At the r²SCAN level, In substituting for Ti (site 3 of 3) in TiSiC2 (space group P3m1) (1 in 9) shows an a of 3.197 Å, a c-axis length of 16.09 Å, an average bond length at the dopant site (4 nearest neighbors) of 2.200 Å and a ΔV/V (per-atom volumes) of 1.317 %.